Calculated properties

We ran RPBE on B1 InP(001) (thickness t = 16.4 Å) (remark: doubtful: it includes the strain energy of another functional's geometry) and found that its surface formation energy is 0.24 J m-2. When InP (F-43m) is measured, the surface energy is 0.86 J/m² (single crystal, (110) face, indentation bend fracture).

We ran revPBE on the (11-20) surface of KYS2 (R-3m) (10.1 Å film) (remark: doubtful: it includes the strain energy of another functional's geometry) and found that its surface formation energy is 0.59 J m-2.

When orthorhombic ZrAs₂(001) (Pnma) (thickness t = 4.6 Å) is calculated with PET-OMat-S (machine-learned potential), the surface formation energy is 0.93 J m-2.

We ran DFT (PBEsol) on monoclinic ordered Hf₀.₅Ti₀.₅Ge₀.₅Si₁.₅(100) (C2) (thickness t = 4.3 Å) and found that its surface formation energy is 1.68 J m-2.

When orthorhombic TaWO₄(010) (Cmmm) (thickness t = 10.7 Å) is calculated with DFT (LDA) (remark: doubtful: it includes the strain energy of another functional's geometry), the surface formation energy is 1.77 J m-2.

When wurtzite ZnO(101̄0) (thickness t = 11.2 Å) is calculated with DFT (PBEsol), the surface formation energy is 1.00 J m-2.

We ran DFT (PBEsol) on the (10-10) surface of ZrVC2 (R-3m) (3.6 Å film) and found that its surface formation energy is 2.84 J m-2.

When cubic RuGe(110) (Pm3̄m) (thickness t = 12.7 Å) is calculated with DFT (PBEsol), the surface formation energy is 1.57 J m-2.

When rhombohedral ordered Mg₀.₅Zn₀.₅O(112̄0) (R3m) (thickness t = 8.1 Å) is calculated with BLYP (remark: doubtful: it includes the strain energy of another functional's geometry), the surface formation energy is 1.06 J m-2.

When rock-salt CdO(001) (thickness t = 7.0 Å) is calculated with DFT (LDA), the surface formation energy is 0.95 J m-2. In the lab, CdO (Fm-3m) shows a mean surface energy of 0.5 J/m² (rough surface enthalpy from heat of dissolution of powder, heat of solution calorimetry).

When CsCl-type CsBr(110) (thickness t = 9.0 Å) is calculated with r2SCAN+D3(BJ) (remark: doubtful: it includes the strain energy of another functional's geometry), the surface formation energy is 0.23 J m-2.

We ran DFT (PBE) on orthorhombic ordered W₀.₅Mo₀.₅Ge₂(110) (Cmme) (thickness t = 8.1 Å) (remark: doubtful: it includes the strain energy of another functional's geometry) and found that its surface formation energy is 1.65 J m-2.

When the (100) surface of Pt2Mo-type VNi2 (Immm) (3.7 Å film) is calculated with MEAM (force field), the surface formation energy is 2.38 J m-2.

When cubic ZrOS(001) (P2₁3) (thickness t = 11.4 Å) is calculated with DFT (PBEsol), the surface formation energy is 1.54 J m-2.

We ran DFT (PBEsol) on rhombohedral Ag(101̄1) (R3̄m) (thickness t = 9.8 Å) and found that its surface formation energy is 1.04 J m-2. In experiments on Ag (Fm-3m), the mean surface energy is 1.14 J/m² (crystal-vapor).

We ran BLYP on zinc-blende AlAs(110) (F4̄3m) (thickness t = 8.1 Å) (remark: doubtful: it includes the strain energy of another functional's geometry) and found that its surface formation energy is 0.58 J m-2.

When tetragonal In₂AgSn(110) (P4/mmm) (thickness t = 9.4 Å) is calculated with PET-OMat-S (machine-learned potential), the surface formation energy is 0.35 J m-2.

We ran DFT (PBEsol) on cubic SrHg(110) (Pm3̄m) (thickness t = 14.2 Å) (remark: doubtful: it includes the strain energy of another functional's geometry) and found that its surface formation energy is 0.57 J m-2.

When the (11-20) surface of AlBNAs (R3m) (9.8 Å film) is calculated with DFT (r2SCAN) (remark: doubtful: it includes the strain energy of another functional's geometry), the surface formation energy is 1.14 J m-2.

When D0a MoNi₃(100) (thickness t = 8.5 Å) is calculated with DFT (PBE), the surface formation energy is 2.23 J m-2.

We ran PET-OMat-S (machine-learned potential) on tetragonal NbGeSb(100) (P4/nmm) (thickness t = 9.2 Å) and found that its surface formation energy is 1.40 J m-2.

When the (001) surface of Ag2CuAl2 (C2/m) (13.9 Å film) is calculated with PET-OMat-S (machine-learned potential), the surface formation energy is 0.96 J m-2.

We ran DFT (PBE) on orthorhombic Co₃Cu₂(001) (Immm) (thickness t = 6.3 Å) and found that its surface formation energy is 1.68 J m-2.

When the (100) surface of TaNbN2 (Imm2) (5.9 Å film) is calculated with MACE-MPA-0 (machine-learned potential), the surface formation energy is 2.54 J m-2.

We ran DFT (PBEsol) on the (101) surface of Th2Cu (I4/mcm) (8.9 Å film) and found that its surface formation energy is 1.44 J m-2.

We ran r2SCAN+D3(BJ)-ATM on the (110) surface of ScInN2 (P4/mmm) (11.5 Å film) and found that its surface formation energy is 1.30 J m-2.

We ran DFT (PBEsol) on orthorhombic Nb₂CN(010) (Pmmn) (thickness t = 6.6 Å) and found that its surface formation energy is 1.63 J m-2.

We ran DFT (PBEsol) on the (110) surface of PdIn (Pm-3m) (9.2 Å film) and found that its surface formation energy is 0.93 J m-2.

We ran DFT (PBEsol) on orthorhombic InS(010) (thickness t = 21.4 Å) and found that its surface formation energy is 0.77 J m-2.

When tetragonal LuNi₂B₂C(100) (I4/mmm) (thickness t = 3.4 Å) is calculated with MACE-MPA-0 (machine-learned potential), the surface formation energy is 2.02 J m-2.

When tetragonal Cu₂CdTiS₄(100) (I4̄2m) (thickness t = 8.2 Å) is calculated with DFT (PBEsol), the surface formation energy is 0.80 J m-2.

When orthorhombic Ru₃Ni(110) (Cmc2₁) (thickness t = 13.5 Å) is calculated with DFT (PBE), the surface formation energy is 2.98 J m-2.